Computed values

Zr<sub>3</sub>ThSb (Cmcm), (010) surface plane by r²SCAN+rVV10 → vacuum work function 4.10 eV
Zr2Co (I4/mcm), (211) surface by r2SCAN → vacuum work function 3.87 eV
Ni<sub>2</sub>KAs<sub>2</sub> (C2/m), (001) surface plane, without spin polarization by r2SCAN → vacuum work function 0.99 eV
RhYSi<sub>3</sub> (I4mm), (100) surface plane by r2SCAN → vacuum work function 4.13 eV
K2Li5Pt10 (Amm2), (100) surface by PBE → vacuum work function 1.50 eV
Rh<sub>3</sub>AcLi<sub>2</sub> (P6/mmm), (0001) surface plane by r2SCAN → vacuum work function 2.11 eV
AuPtBaCs (P2<sub>1</sub>/m), (001) surface plane by PBE → vacuum work function 1.59 eV
Th<sub>3</sub>CsAs<sub>4</sub> (R-3m), (0001) surface plane by r2SCAN → vacuum work function 0.76 eV
InHfAu<sub>2</sub> (Fm-3m), (111) surface plane by PBE → vacuum work function 4.56 eV
ScPS (Cmcm), (010) surface plane by r2SCAN → vacuum work function 4.46 eV
CuSrSi (P6<sub>3</sub>/mmc), (10-12) surface plane by r²SCAN+rVV10 → vacuum work function 3.51 eV
SnZrPd<sub>2</sub> (Fm-3m), (110) surface plane by r2SCAN → vacuum work function 4.13 eV
LuBa<sub>2</sub>LiSi<sub>2</sub> (P-4m2), (001) surface plane by r²SCAN+rVV10 → vacuum work function 1.94 eV
In<sub>2</sub>Ti<sub>2</sub>N (P-3m1), (0001) surface plane by r²SCAN+rVV10 → vacuum work function 4.17 eV
IrTlGe (P4/nmm), (001) surface by r²SCAN+rVV10 → vacuum work function 3.93 eV
IrZr<sub>2</sub> (I4/mcm), (101) surface plane by PBE → vacuum work function 3.74 eV
Heusler InAu<sub>2</sub>La (Fm-3m), (110) surface plane by PBE → vacuum work function 3.58 eV
RhH (Fm-3m), (100) surface by r2SCAN → vacuum work function 4.94 eV
NiBiSe (P2<sub>1</sub>3), (100) surface plane by r²SCAN+rVV10 → vacuum work function 4.44 eV
B2 RhY, (111) surface plane by PBE → vacuum work function 3.32 eV
Cd<sub>2</sub>Rh<sub>4</sub>Zr<sub>3</sub> (I4/mmm), (001) surface plane by r²SCAN+rVV10 → vacuum work function 3.29 eV
Pt<sub>14</sub>Li<sub>7</sub>Cs<sub>2</sub> (P-6), (0001) surface plane by r2SCAN → vacuum work function 1.14 eV
CsCl-type ZnSc, (111) surface plane by PBE → vacuum work function 3.42 eV
NbTi (Pm-3m), (111) surface plane by r2SCAN → vacuum work function 3.61 eV
PtS-type platinum monoxide, (101) surface plane by r²SCAN+rVV10 → vacuum work function 5.63 eV
IrLaSi (P2<sub>1</sub>3), (110) surface plane by r2SCAN → vacuum work function 2.67 eV
thorium monosilicide (Cmcm), (131) surface plane by PBE → vacuum work function 3.05 eV
B33 HfPt (Cmcm), (111) surface by PBE → vacuum work function 4.11 eV
RhAcSi (P2<sub>1</sub>3), (210) surface plane by r2SCAN → vacuum work function 3.30 eV
PbPd<sub>2</sub>Li (Fm-3m), (111) surface plane by PBE → vacuum work function 3.25 eV
BaNi2P2 (I4/mmm), (001) surface, no spin by PBE → vacuum work function 1.44 eV
Ni<sub>4</sub>BaCsAs<sub>4</sub> (P4/mmm), (001) surface plane, without spin polarization by PBE → vacuum work function 1.06 eV